Computed values

| compound | system | method | remark | electronic energy change of the reaction, ΔE [eV] | Δ_rG at 200 °C, p_i = 1 bar for every gas [eV] | Δ_rG at 300 °C, p_i = 1 bar for every gas [eV] | Δ_rG at 400 °C, p_i = 1 bar for every gas [eV] |
|---|---|---|---|---|---|---|---|
| RhAl deposition via Rh(CH2CHCH2)3(g) + Al(CH3)3(g) → RhAl(s) + 2 CH3CHCH2(g) + 3 C2H4(g) | - | r2SCAN+rVV10//rev-vdW-DF2 | this method missed its lab check, putting depositions too far uphill | -1.80 | -3.93 | -4.36 | -4.78 |
| reaction WCl5(g) + 9/2 SiH3CH3(g) → WSi2(s) + 5/2 SiCl2(g) + 27/4 H2(g) + 9/2 CH3(g) | - | optB88-vdW//rev-vdW-DF2 | this method missed its lab check, putting depositions too far uphill | 9.28 | 3.41 | 2.36 | 1.30 |
| Rh(CH2CHCH2)(CO)2(g) + 1/4 H2O(g) = Rh(s) + 11/12 CH3CHCH2(g) + 9/4 CO(g) | - | rev-vdW-DF2 | this method missed its lab check, putting depositions too far uphill | 1.11 | -0.30 | -0.57 | -0.83 |
| deposition of solid Mo from Mo(CO)6 vapor with release of 6 CO(g) | - | optB88-vdW//rev-vdW-DF2 | this method missed its lab check, putting depositions too far uphill | 5.06 | 1.31 | 0.59 | -0.11 |
| the reaction Ir(MeCp)(chd)(g) + 9/2 CH3CH(CH3)OH(g) → Ir(s) + 9/2 CH3C(CH3)O(g) + 6 C2H4(g) | chd: 1,3-cyclohexadiene | rev-vdW-DF2 | this method missed its lab check, putting depositions too far uphill | 3.86 | -1.23 | -2.16 | -3.09 |
| reaction Ru(dmpd)2(g) + 7 HCHO(g) → Ru(s) + 7 C2H2(g) + 7 CO(g) + 11 H2(g) | dmpd: 2,4-dimethylpentadienyl | r2SCAN+rVV10//rev-vdW-DF2 | this method missed its lab check, putting depositions too far uphill | 21.97 | 7.77 | 5.37 | 2.93 |
| reaction 15/2 Cu(s) + Si2H6(g) → 1/2 Cu15Si4(s) + 3 H2(g) | - | optB88-vdW//rev-vdW-DF2 | not checked against measurements | -0.63 | -1.78 | -1.99 | -2.20 |
| reaction Ni(CH2CHCH2)Cp(g) + 2 SiH3Cl(g) → NiSi2(s) + 4 C2H2(g) + 3 H2(g) + 2 HCl(g) | - | optB88-vdW//rev-vdW-DF2 | this method missed its lab check, putting depositions too far uphill | 8.38 | 3.82 | 2.99 | 2.16 |
| reaction Sc(MeCp)3(g) + 3 Al(CH3CH(CH2)CH3)3(g) → Al3Sc(s) + 3 cyclo[C(CH2)CHCHCHCH](g) + 9 CH3C(CH2)CH3(g) + 6 H2(g) | - | rev-vdW-DF2 | this method missed its lab check, putting depositions too far uphill | 11.64 | 0.11 | -1.92 | -3.95 |
| reaction Ti(CH3)2Cp2(g) + 2/3 Si3H8(g) → TiSi2(s) + 12/5 CpH(g) + 52/15 H2(g) | - | optB88-vdW//rev-vdW-DF2 | this method missed its lab check, putting depositions too far uphill | 1.24 | -1.46 | -1.95 | -2.44 |
| reaction 5/3 CuAl2(s) + AlH(CH3)2(g) → 2/3 Al4C3(s) + 5/3 CuAl(s) + 7/2 H2(g) | - | RPBE//rev-vdW-DF2 | this method missed its lab check, putting depositions too far uphill | 0.45 | -0.90 | -1.07 | -1.25 |
| reaction 2 Ni(PF3)4(g) + SiCl4(g) + 2 H2(g) → Ni2Si(s) + 8 PF3(g) + 4 HCl(g) | - | optB88-vdW//rev-vdW-DF2 | this method missed its lab check, putting depositions too far uphill | 5.46 | -0.37 | -1.47 | -2.56 |
| the reaction Ni(iPr-dad)2(g) + 6 Al(CH3)2Cl(g) → NiAl3(s) + 3 Al(CH3)Cl2(g) + 6 CH3CCH(g) + 3/2 C2H2(g) + 4 HCN(g) + 14 H2(g) | iPr-dad: 1,4-diisopropyl-1,4-diazabutadiene | rev-vdW-DF2 | this method missed its lab check, putting depositions too far uphill | 25.72 | 8.47 | 5.59 | 2.68 |
| the reaction CoH(PF3)4(g) + Al(CH3)3(g) → CoAl(s) + 4 PF3(g) + C2H6(g) + CH4(g) | - | r2SCAN+rVV10//rev-vdW-DF2 | this method missed its lab check, putting depositions too far uphill | 0.40 | -2.28 | -2.81 | -3.32 |
| reaction 27/2 NiSi2(s) + Ni(dmap)2(g) → 1/2 Si3N4(s) + 29/2 NiSi(s) + SiO2(s) + 10 SiC(s) + 12 H2(g) | dmap: 1-dimethylamino-2-propoxide | optB88-vdW//rev-vdW-DF2 | this method missed its lab check, putting depositions too far uphill | -14.07 | -22.19 | -23.32 | -24.49 |
| the reaction 2 [Al(N(CH3)2)3]2(g) + TiI4(g) → TiAl2(s) + 2 Al(N(CH3)2)I2(g) + 10 CH3NCH2(g) + 5 H2(g) | - | rev-vdW-DF2 | this method missed its lab check, putting depositions too far uphill | 17.49 | 4.97 | 2.76 | 0.54 |